[r2SCAN] As2O3, ultrathin sheet: ionization energy = 6.47 eV
[r2SCAN] BiSbTe3, sheet: ionization energy = 5.37 eV
[MS2] GeBiSbS4, ultrathin sheet: ionization energy = 6.01 eV
[PBE] Ga2TeSe, sheet (remark: doubtful): ionization energy = 5.56 eV
[RPBE] ZrSSe, ultrathin sheet, same cell size and shape as SnSSe: ionization energy = 5.85 eV
[HSE03] SnS, sheet, +1.5% biaxial strain in its plane: ionization energy = 4.81 eV
[rVV10] Ge2MoCrTe6, ultrathin sheet, +0.5% in-plane uniaxial strain perpendicular to the shortest lattice vector: ionization energy = 5.13 eV
[PBEsol] KF, ultrathin sheet: ionization energy = 5.98 eV
[HSEsol] SnTi3S8, ultrathin sheet: ionization energy = 6.53 eV
[PBEsol] BiSb3Se4Te2, sheet, -1.6% biaxial strain in its plane: ionization energy = 5.55 eV
[LAK] Ga4TeSeS2, ultrathin sheet (remark: doubtful): ionization energy = 6.02 eV
[RPBE] WTe2, ultrathin sheet: ionization energy = 4.59 eV